First-principles data

r2SCAN+rVV10 gives SiHCl3 adsorbed on bare Ti(0001) (coverage 0.84 per nm², intact) (remark: the slab's magnetism is unchecked; the slab's magnetism is probably much exaggerated; at best metastable, as a reacted form is lower in r2SCAN+rVV10) a change in surface work function due to the adsorbate of -0.77 eV and an absolute net spin population of the adsorbate from Hirshfeld analysis of 0.42 μ_B.